| crystal | space group | system | method | result |
|---|---|---|---|---|
| Ir₃Al₂C | P4₁32 | NM calculation | DFT-r2SCAN | formation enthalpy -0.13 eV per atom |
| CaLa₃O₄Se₃(101) | Amm2 | - | DFT-r2SCAN | specific surface energy 0.64 J/m^2 |
| Mn₂FeAl | Imm2 | - | DFT-r2SCAN | magnetic moment 0.00 μB per atom |
| BiScSe₃ | P2₁/m | - | r2SCAN+rVV10 | formation enthalpy -1.17 eV per atom |